Within SOGGA, HfMo2N4Nb [P3m1] is found to have an average DOS within approximately ±0.4 eV of the Fermi level of 0.491 states/eV per atom.

Within WC, Pt substituting for Ni in ZrNi4Cu [F-43m] (1 in 16) is found to have an average DOS within approximately ±0.4 eV of the Fermi level of 0.714 states/eV per atom.

Within r2SCAN, Al substituting for Ge in Zr5GeSb3 [P63/mcm] (1 in 4) is found to have an average DOS within approximately ±0.4 eV of the Fermi level of 0.436 states/eV per atom.

Vanadium-site titanium in GeVZr [I4/mmm] (substituted fraction x = 1/10) was studied in vdW-DF2, where its average DOS within approximately ±0.4 eV of the Fermi level equals 0.683 states/eV per atom.